DFT results

formula  space group  case  theory  remark  smallest-magnitude principal value of the ¹¹⁵In hyperfine tensor [MHz]  intermediate-magnitude principal value of the ¹¹⁵In hyperfine tensor [MHz]  principal ¹¹⁵In hyperfine coupling constant of largest magnitude [MHz]
InGaZnO<sub>4</sub>  P2/m  Au<sub>Ga</sub>, Ga and Zn ordered in rows, charge +1, spin 1/2, about Cs symmetry, nucleus: In with 6 O at 2.13 to 2.23 Å, 4.85 Å from the atom with the most spin, mean of 2 alike  HSE06  the isotropic part lacks core polarization  -4.08  -4.87  -4.96
bixbyite In<sub>2</sub>O<sub>3</sub>  Ia-3  V<sub>O</sub>, charge +1, spin 1/2, about C1 symmetry, nucleus: In with 5 O at 2.08 to 2.19 Å, with the most spin  HSE06  probably depends on the cell's size; the isotropic part lacks core polarization  805  806  857